When the reaction SiF* + H* → HF* + Si* on Ru/Si-terminated CsCl-type RuSi(110) is calculated with RPBE//rev-vdW-DF2, the activation barrier from reactants adsorbed at infinite separation is 2.09 eV.
When an isolated pair of neutral Sn and La atoms (lowest electronic state found, positive if the La end is positive) is calculated with scalar-relativistic r²SCAN, the dipole moment with the atoms 2.4 Å apart is 5.29 D and the dipole moment with the atoms 2.6 Å apart is 6.04 D.
When a Pca2_1 HfO2 (011) slab in vacuum (8 cation layers) (polar axis along c, 2 H2O adsorbed on each surface and 1 H⁺ transferred from the positive to the negative surface per 37 Å² cell) is calculated with r²SCAN+rVV10 (remark: not checked against measurements), the mean d(M–O_3c) at the P⁺ surface is 2.10 angstrom, the average q_Bader of O bound to 3 cations (P+ face) is -1.30 e, the average M–OH bond length for OH attached to 1 metal center at the P+ surface is 1.95 angstrom, the mean atoms-in-molecules (AIM) charge of OH linked to 1 cation on the positively poled face is -0.64 e, the mean metal–OH distance for OH bonded to 2 metal atoms at the positive polar face is 2.16 angstrom and the ⟨q_Bader⟩ for OH coordinated by 2 cations on the positive polar face is -0.69 e.
We ran r²SCAN + T-matrix and Boltzmann transport on the As_Ga defect in alpha-Ga2O3 [R-3c, rhombohedral] (defects of charge +2, no scattering by free electrons or holes, mean over crystal directions) (remark: this method missed its lab check on dopants that give free carriers; the defect's scattering is probably a little low) and found that its critical defect density nc for a 10% loss of lattice thermal conductivity (LTC) at 300 K is 1.9e+20 per cm³.
We ran ωB97M-V//ωB97X-D3(BJ) on gaseous RhBr⁻ (anion of: rhodium monobromide) and found that its 2S+1 (ground state) is 2.
We ran r²SCAN+rVV10 on an Al atom (bonded to F and 2 C) of gaseous fluorodimethylaluminium (AlMe2F) (free molecule) and found that its bonded Al–F distance is 1.66 angstrom and its bonded Al–C distance is 1.94 angstrom.
We ran optB86b-vdW on a 5-layer stack of MoS2 in AbA BcB AbA BcB CbC stacking (bottom-up stacking notation, uppercase anions) (remark: not checked against measurements) and found that its a (fixed at the monolayer value) is 3.161 angstrom, its interlayer binding energy Eb per interface is 25.26 meV Å⁻², its electrostatic potential step Δφ across the slab (vacuum above minus below) is -59.5 mV and its vertical 2D polarization (up is positive) is -0.527 pC/m.
We ran a mean-field microkinetic model on rev-vdW-DF2 (worse than guessing on published processes) on thermal ALD of rhodium on Rh(111) with Rh(CH2CHCH2)3 as the precursor, followed by O3 and then H2 (doses: 10 Pa for 2 s then 100 Pa for 10 s then 100 Pa for 10 s, with 5 s purges) (remark: this model missed its lab check; depends on steps whose barriers are unknown; the model has no sink for the precursor's carbon, so any that stays limits growth; the precursor may go on decomposing, so the real window may end far lower; the film may be impure) and found that its ALD window start temperature (temperature scan 50 to 400 °C) is 100 °C.
When the aqueous cleavage of the Ti-N bond of Ti(OOH)(OH)2-NHTi(OH)3 (a cluster model of titanium nitride in peroxide) by H3PO4 (3 further explicit waters, etchant at 1 mol/L, a path on which the metal first binds the new group) is calculated with ωB97M-V/SMD//B3LYP-D4 (remark: this method missed its lab check; the metal has fewer neighbors than in many solids, so may react far more easily than its film; the metal may hold too few waters; ωB97M-V's barriers on metals are below measured ones; forms with a further bridge, which can be much lower, were left out), the gas-phase ΔEel part of the activation Gibbs energy at 25 °C is 99.3 kJ mol⁻¹, the solvation contribution to the Gibbs free energy of activation (implicit solvent, 25 °C) is -69.5 kJ mol⁻¹, the ΔZPVE term in ΔG‡ (25 °C) is 6.1 kJ mol⁻¹, the thermal correction to ΔH‡ at 25 °C (ZPE not included) is -1.9 kJ mol⁻¹ and the entropy correction (-TΔS) to the Gibbs activation energy at 25 °C is 3.9 kJ mol⁻¹.
When HfBr4 adsorbed on H-terminated Si(100)-(2×1) with one H per dimer atom (undissociated, 0.85 molecules/nm²) is calculated with r²SCAN+rVV10, the surface preparation energy (distortion to the adsorption geometry) is 0.02 eV, the adsorbate contribution to the deformation energy is 0.11 eV, the E_int between the deformed adsorbate and surface is -0.59 eV, the dispersion component of the adsorption energy from the nonlocal correlation functional is -0.40 eV, the zero-point energy change upon adsorption (ΔZPE) is 0.01 eV and the highest-frequency harmonic mode of the adsorbate is 269 1/cm.
We ran rev-vdW-DF2 on an adlayer of CH3 on W(110) (1.14 nm² cell) and found that its mean adsorption energy (per adsorbate, negative for favorable adsorption) at a surface density of 12.3 nm⁻² is -1.72 eV.
When the wet-chemical oxidation of silicon by an aqueous HCl/H2O2 mixture as modeled at the Si-Si bond of the SiH2(SiH3)-SiH3 cluster (3 extra explicit H2O, preassociated etchant at 1 mol/L, concerted oxidation) is calculated with r²SCAN-D4/SMD//B3LYP-D4 (remark: this method missed its lab check; the change with temperature is unreliable), the common logarithm of the transition-state theory (TST) rate per bond per second with 1 molar pre-associated etchant at 80 °C is -1.9.
We ran r2SCAN on the Sn_Al defect in AlAs and found that its QTAIM charge of the Sn atom with the defect in the +1 charge state is 0.87 e.
When SiHOCH(CH2N(CH3)2)(CH3)(ad) → dmap(ad) + SiH(ad) on the Ni/Si termination of NiSi(111) (dmap: 1-dimethylamino-2-propoxide) is calculated with RPBE//rev-vdW-DF2 (remark: the surface itself rearranges; the saddle has no imaginary mode on a rigid slab; the barrier may be too low, as DFT didn't follow the whole path), the activation barrier relative to the adsorbed reactant is 0.03 eV.
We ran r²SCAN with HSE06 band edges on the As_i defect in rhombohedral Pb2ZrTiO6 [R3m, rhombohedral] (remark: a lower state may be missing) and found that its max. stable charge state q is 5 e.
When a free-standing (-101) film of 8 cation layers cut from monoclinic (P21/c) Hf0.5Zr0.5O2 (Hf and Zr in alternate planes, with 4 H2O taken up on each face per 35 Å² cell) is calculated with PBEsol on r²SCAN+rVV10 geometries (remark: the same calculation in r2SCAN+rVV10 missed its lab check), the surface energy per unit area (mean of both faces, relative to the crystal and free H2O at 0 K) is -0.7 J/m2 and the ΔE_ads per H2O vs. the bare slab (exothermic if negative) is -1.154 eV.